Formula & Symmetry & Method & Remark & Mean distance d$_{avg}$ of the 12 nearest atoms from the Cu site [Å] \\
\hline
Mo5Cu & C2/m & r2SCAN meta-GGA & - & 2.749 \\
CoCu5 & C2/m & DFT (PBEsol) & - & 2.511 \\
Nb-Ru-Cu compound Nb$_4$Ru$_5$Cu & No. 12 & r2SCAN meta-GGA & - & 2.802 \\
Cu-Co-Ag compound Cu$_3$Co$_4$Ag & No. 8 & DFT (PBEsol) & - & 2.566 \\
Rh-Co-Ni-Cu compound RhCoNi$_2$Cu$_2$ & No. 8 & DFT (PBEsol) & - & 2.532 \\
Cu-In-Sn compound Cu$_8$InSn$_2$ & No. 12 & DFT (PBEsol) & - & 2.713 \\
Fe3Cu5 & P2/m & DFT (PBEsol) & doubtful: the cells may be in different spin or electronic states, so their differences needn't come from the stated change & 2.528 \\
Cu-Mn-Ag compound CuMn$_3$Ag$_2$ & No. 6 & DFT (PBEsol) & - & 2.721 \\
Ta-Cu compound TaCu$_5$ & No. 12 & r2SCAN meta-GGA & - & 2.611 \\
Cu-Sn compound Cu$_8$Sn$_3$ & No. 12 & DFT (PBEsol) & - & 2.718 \\